Simulation summary

Task: estimate the DFT-PBEsol result for a neutral selenium vacancy (4-fold site) in Sn3Ag4Se8 (R-3m) (30 atoms per supercell, pure elements as reference).
Answer: E_f 2.13 eV

Q: What does hybrid DFT (HSE06) give for a neutral manganese antisite on the titanium site in MnTi2Ba3O9 (P-3m1) (45 atoms per supercell, pure elements as reference) (remark: doubtful: it includes the strain energy of another functional's geometry)?
A: The E_f is 5.20 eV.

Task: estimate the optB86b-vdW result for a neutral zirconium antisite on the hafnium site in ZrHfCGe (P-6m2) (32 atoms per supercell, pure elements as reference) (remark: doubtful: it includes the strain energy of another functional's geometry).
Answer: E_f -0.02 eV

Task: estimate the hybrid DFT (HSE06) result for a neutral nickel vacancy (next to 4 Ni, 6 Pt and 2 V) in Ni6Pt5V (Immm) (36 atoms per supercell, pure elements as reference) (remark: doubtful: it includes the strain energy of another functional's geometry).
Answer: E_f 1.00 eV

Q: What does PET-OMAD-S (machine-learned potential) give for a neutral scandium vacancy (site 1 of 2) in Sc3SiSe2 (C2/c) (36 atoms per supercell, pure elements as reference)?
A: The E_f is 3.30 eV.

Task: estimate the MACE-MPA-0 (machine-learned potential) result for a neutral Co vacancy in Ru6CoAg (P4/mmm) (32-atom cell, from the pure elements).
Answer: E_f 2.54 eV

Q: What does WC give for a neutral copper antisite on the polonium site in CuBa2PoO6 (Fm-3m) (40 atoms per supercell, pure elements as reference) (remark: doubtful)?
A: The E_f is 2.51 eV.

Q: What does MACE-MPA-0 (machine-learned potential) give for a neutral Mo vacancy (site 1 of 2) in Ta2Mo2Se5Te3 (P1) (24-atom cell, from the pure elements) (remark: doubtful: it includes the strain energy of another functional's geometry)?
A: The E_f is 2.97 eV.

Task: estimate the hybrid DFT (HSE06) result for a neutral gallium vacancy (4-fold site) in Ga3Zn4Ba2Si (P-4m2) (30 atoms per supercell, pure elements as reference) (remark: doubtful: it includes the strain energy of another functional's geometry).
Answer: E_f 0.35 eV

Q: What does DFT (r2SCAN) give for the neutral oxygen self-interstitial in Cu2AsO4 (I4_1/amd) (28 atoms per supercell, pure elements as reference)?
A: The E_f is 0.78 eV.

Q: What does hybrid DFT (HSE06) give for a neutral phosphorus antisite on the antimony site (site 4 of 5) in Ga3In3PSb5 (Cm) (36 atoms per supercell, pure elements as reference) (remark: doubtful: it includes the strain energy of another functional's geometry)?
A: The E_f is -0.22 eV.

Q: What does DFT (r2SCAN) give for a neutral Ge vacancy (site 3 of 8) in SnGe4 (Cm) (30-atom cell, Ge-rich) (remark: doubtful: a label or description may not fit the structure that was computed)?
A: The E_f is 2.10 eV.